DFT results

r2SCAN gives Li substituting for Cu in tetragonal AuCuSn [I4/mmm] (1 in 10) a near-Fermi-level density of states (DOS, window half-width ≈ 0.4 eV) of 0.289 states/eV per atom. r2SCAN+rVV10 gives Zr substituting for Ta (next to 12 Co and 4 Ta) in tetragonal Co8NbTa3 [P-4m2] (1 in 6) a near-Fermi-level density of states (DOS, window half-width ≈ 0.4 eV) of 0.996 states/eV per atom, a spin polarisation in the vicinity of the Fermi level of 1.30 %, a net μ_spin per cell of 23.84 Bohr magnetons and a highest spin moment of any atom of 1.497 Bohr magnetons.